Computed values

adsorbed CH2C(CH)CH2 on Ru(0001) with preadsorbed O at 12.6 atoms/nm², lateral cell area: 1.59 nm²
functional: rev-vdW-DF2
shortest C–Ru bond length between adsorbate and surface: 2.06 angstrom
maximum C-H bond length within the adsorbate: 1.10 angstrom
r_max(C–C), adsorbate-internal bonds: 1.47 angstrom